DFT results

GGA-PBEsol run on SrCa5Ag6 in P2/m, No. 10, neutral silver vacancy (next to 6 Ag, 6 Ca and 2 Sr), 24-atom supercell, elemental reference states finished: energy of formation = 0.6 eV
r²SCAN run on Ca3Ni4Si4 in I-43m, No. 217, neutral antisite nickel on the silicon sublattice, 33-atom supercell, elemental reference states finished: energy of formation = 1.9 eV
PET-MAD-S 1.6+D3(BJ) (machine-learned potential) run on TiSn4S2Se8 in P3m1, No. 156, neutral sulfur vacancy (site 1 of 2), 45-atom supercell, elemental reference states finished: energy of formation = 1.7 eV
GGA-PBEsol run on Ba2IrO4 in I4/mmm, neutral Ir vacancy, 35-atom cell, from the pure elements finished: energy of formation = 0.6 eV
SG4 run on Mg2Sc2Ag3Zn in P-4m2, No. 115, neutral scandium vacancy, 32-atom supercell, elemental reference states (remark: doubtful: it includes the strain energy of another functional's geometry) finished: energy of formation = 2.3 eV
r²SCAN run on YCu6Ge2 in P4/mmm, neutral Cu vacancy (14-fold site), 36-atom cell, from the pure elements finished: energy of formation = 0.9 eV
r²SCAN run on Nb2Ru in P-3m1, No. 164, neutral niobium vacancy (next to 2 Nb and 6 Ru), supercell size: 54 atoms, chemical potential limit: Ru-rich finished: energy of formation = 2.6 eV
optB88-vdW run on La5Ir2Sn in Fmmm, neutral La vacancy (3-fold site), 32-atom cell, from the pure elements (remark: doubtful: it includes the strain energy of another functional's geometry) finished: energy of formation = 2.1 eV